Calculated properties

1. oxidation of the Ge–S bond in the GeS₂ cluster model GeH₂(OH)-SGeH₃ by H₂O₂ in aqueous solution, with 3 extra water molecules treated explicitly, 1 mol L⁻¹ etchant, oxidation via a multistep mechanism: PBE0-D3(BJ)/SMD//B3LYP-D4 (remark: this method missed its lab check; the change with temperature is unreliable; leaves out a competing branch in which the oxidant splits; B3LYP-D4 and ωB97M-V disagree, so the saddle may be misplaced) decadic logarithm of the Eyring–Polanyi rate per bond in s⁻¹ at 80 °C with etchant at 1 mol dm⁻³ -8.7
2. zinc-blende SiGe, Wᵢ, an ordered alloy, charge 0, atom: Si with 4 Ge at 2.39 to 2.45 Å and 1 W at 2.45 Å, 2.5 Å from the defect: r2SCAN ΔSCF (remark: such values missed their lab check; one k-point can split like atoms by about 0.3 eV; the frozen core may make Si's shifts 10 to 20% too large) Si 2p core-level shift (CLS) referenced to the ideal bulk crystal 0.17 eV, initial-state Si 2p binding-energy shift with respect to the pristine crystal 0.21 eV, final-state term of the Si 2p CLS (referenced to the defect-free bulk) -0.04 eV
3. solid Ru(C5H7O3)3 (C5H7O3 has SMILES COC(=O)C=C(C)[O-]), molecular crystal, space group P-1, 2 formula units per primitive cell, hypothetical packing copied from the Al analogue: PBE0-D4//rev-vdW-DF2 (remark: the same calculation in rev-vdW-DF2 missed its lab check on differences between like compounds) ΔE_sub (static, no vibrations) 133.9 kJ/mol, Δ_subH at 298 K (approximated by static Δ_subE − 2RT) 128.9 kJ/mol, D4 contribution to ΔE_sub (static) 135.6 kJ/mol
4. Al₅W (space group P6₃22, no. 182), jump of one matrix aluminum atom into an adjacent vacant aluminum site, Al initial site 2b, final site 2d, hop length 2.81 Å, Δr = (0.33, 0.67, 0) in direct coordinates: PBEsol + a wind-force scattering model (remark: the same calculation in r2SCAN missed its lab check; its sign is often wrong in transition metals) wind effective charge–resistivity product K for current along the hop direction (negative if the atom is pushed with the electrons) -38 μΩ·cm
5. unsupported w-ZnO(101̄0) film (P6_3mc, 6 cation layers), 2×1 cell, with 1 × (3 O replaced by 2 N) on each face per 34 Å² cell: r2SCAN+rVV10 (remark: not checked against measurements) mean cation Bader charge QB in cation layer 1 from the surface, averaged over the upper and lower faces 1.05 e, mean cation Bader charge QB in cation layer 2 from the surface, averaged over the upper and lower faces 1.24 e, mean cation Bader charge QB in cation layer 3 from the surface, averaged over the upper and lower faces 1.27 e
6. Ti (space group P6₃/mmc, no. 194), fully relaxed (0001)[11̄00] shear deformation: r²SCAN (remark: this method missed its lab check; in r2SCAN the structure is unstable, or nearly so, even before it's strained; sensitive to the electronic smearing; earlier instabilities weren't tested) theoretical strength in shear τth (first local maximum of the Cauchy stress) 6.43 GPa, τ_ideal/G 0.122
7. CF₄/α-Al₂O₃(0001) (clean surface), undissociated, 0.73 molecules/nm²: r2SCAN+rVV10 length of the shortest adsorbate-to-surface F-Al bond 2.05 Å, largest change in C–F bond distance upon adsorption 0.073 Å
8. gas-phase dissociative ionization e⁻ + ScCl2(OMe) → ScCl2⁺ + OCH3 + 2 e⁻: CCSD(T)//ωB97X-D3(BJ) (remark: not checked against measurements) thermochemical threshold at 0 K 12.43 eV